With r2SCAN meta-GGA, we obtain for InGaZnO4:Ti (R3m, 25% substitution on the In site, [Ti] = 3.1×10²¹ cm⁻³) (crystal with Ga and Zn in separate layers, periodic array of neutral dopants, at the undoped r2SCAN lattice, site symmetry 3m) (remark: not checked against measurements) an average bond length around Ti of 2.086 Å, a minimum nearest-neighbor bond length d_min of Ti of 2.075 Å, a largest first-shell Ti–neighbor separation of 2.097 Å, a deviation of the titanium position from the ideal site of 0.02 Å, a total magnetization per dopant atom of 0.80 μB and a ⟨d_NN⟩ of the replaced atom in the pure host of 2.188 Å.